Computed values

Crystal & Symmetry & Functional & K$_0$ [GPa] \\
\hline
ordered In$_{0.8}$Ga$_{0.2}$P & I-4, no. 82 & SevenNet-l3i5+D3(BJ) (machine-learned potential) & 62 \\
cubic Ni$_2$SnU & - & PBEsol & 163 \\